When a V_Al× center (site 1 of 2) in GaAl2N3 [P3m1, trigonal] (24-atom cell) is calculated with PBE0 (remark: doubtful: the moment doesn't fit the electron count, so bands are partly filled on this k-mesh), the theoretical energy gap between occupied and unoccupied states is 0.000 eV, the total spin magnetic moment of the cell is 1.5 Bohr magnetons and the maximum spin magnetic moment on a single atom is 0.536 Bohr magnetons. We ran PBEsol on Cd2SeTe [P3m1, trigonal] and found that its theoretical energy gap between occupied and unoccupied states is 0.036 eV. When GeCSi10 [P1, triclinic] is calculated with revTPSS, the theoretical energy gap between occupied and unoccupied states is 0.030 eV. When a V_Co× center in spinel cobalt chromite (28-atom cell) is calculated with PBEsol, the theoretical energy gap between occupied and unoccupied states is 0.000 eV. We ran WC on a Mo_Ti center in CsCl-type TiZn (1 in 16) and found that its theoretical energy gap between occupied and unoccupied states is 0.000 eV. We ran HSE06 on an Au_Al center in delafossite copper aluminum oxide [R-3m, rhombohedral] (1 in 7) and found that its theoretical energy gap between occupied and unoccupied states is 1.715 eV, its total spin magnetic moment of the cell is 2 Bohr magnetons and its maximum spin magnetic moment on a single atom is 0.854 Bohr magnetons. We ran PBE+D3(BJ) on a Bi_Te center (3-fold site) in rhombohedral antimony telluride (1 in 21) and found that its theoretical energy gap between occupied and unoccupied states is 0.000 eV. We ran GFN1-xTB (tight binding) on a V_S× center (next to 3 W) in WMoS4 [P-6m2, hexagonal] (24-atom cell) (remark: doubtful: it relaxed to a cell whose proportions differ from the given one's by over 8%) and found that its theoretical energy gap between occupied and unoccupied states is 0.200 eV. When a V_Se× center in Mo2S2SeTe [P3m1, trigonal] (24-atom cell) is calculated with B3LYP (remark: doubtful: the run may have ended in a false, metastable or unconverged electronic or spin state), the theoretical energy gap between occupied and unoccupied states is 0.000 eV, the total spin magnetic moment of the cell is 0.500 Bohr magnetons and the maximum spin magnetic moment on a single atom is 0.198 Bohr magnetons. We ran PBEsol on a Li_i× center in Nb2AsP [Cc, monoclinic] (32-atom cell) and found that its theoretical energy gap between occupied and unoccupied states is 0.000 eV. When a Ga_Sb× center in CuAu-ordered Ga2SbAs (32-atom cell) is calculated with r²SCAN, the theoretical energy gap between occupied and unoccupied states is 0.000 eV. We ran rSCAN on Si substituting for Ga in In2GaAlAs4 [R3m] (1 in 4) and found that its theoretical energy gap between occupied and unoccupied states is 0.000 eV. We ran HSE06 on a neutral Al vacancy (site 1 of 3) in Ga3Al3PSb5 [P3m1] (36-atom cell) (remark: doubtful: the step to a band edge, which was taken from another method's bands, may not hold here) and found that its theoretical energy gap between occupied and unoccupied states is 0.000 eV. We ran PBEsol on In3Ga2P2As3 [R3m] and found that its theoretical energy gap between occupied and unoccupied states is 0.000 eV. When a V_Zr× center in ZrTiS4 [P-3m1, trigonal] (24-atom cell) is calculated with PBE+D3(BJ) (remark: doubtful: the moment doesn't fit the electron count, so bands are partly filled on this k-mesh), the theoretical energy gap between occupied and unoccupied states is 0.000 eV. When a P_Si center (next to 2 Ge and 2 Si) in Ge5Si7 [R3, rhombohedral] (7.14% P) is calculated with GFN1-xTB (tight binding), the theoretical energy gap between occupied and unoccupied states is 0.000 eV. When a N_O center (site 9 of 10) in Ta2NbVO10 [Pm, monoclinic] (5% N) is calculated with LDA+U, the theoretical energy gap between occupied and unoccupied states is 0.681 eV. We ran PBEsol on Cd substituting for Cu in stannite Cu2HgGeS4 [I-42m] (10% Cd) and found that its theoretical energy gap between occupied and unoccupied states is 0.000 eV. We ran LDA on an In_Te× center in indium monotelluride (InTe) [I4/mcm, tetragonal] (32-atom cell) and found that its theoretical energy gap between occupied and unoccupied states is 0.000 eV. We ran HSE06 on a Zr_V× center in ZrVF6 [I4/mmm, tetragonal] (32-atom cell) and found that its theoretical energy gap between occupied and unoccupied states is 0.000 eV, its total spin magnetic moment of the cell is 1 Bohr magnetons and its maximum spin magnetic moment on a single atom is 2.232 Bohr magnetons. When a Ga_Cd center (site 2 of 2) in Cd2HgTe3 [P3m1, trigonal] (25% Ga) is calculated with PBEsol, the theoretical energy gap between occupied and unoccupied states is 0.000 eV. We ran r²SCAN on an I_Se center in Hg3SeTe2 [I-4m2, tetragonal] (1 in 5) and found that its theoretical energy gap between occupied and unoccupied states is 0.000 eV. When a Mo_Se× center (next to 3 Mo) in WMoS2Se2 [P3m1, trigonal] (under -1.5% of biaxial strain in the (0001) plane, 24-atom cell) is calculated with PBE, the theoretical energy gap between occupied and unoccupied states is 0.000 eV. We ran PW91 on a Bi_Sn center (site 4 of 4) in Sn4GeSeTe4 [Cm, monoclinic] (1 in 12) and found that its theoretical energy gap between occupied and unoccupied states is 0.000 eV.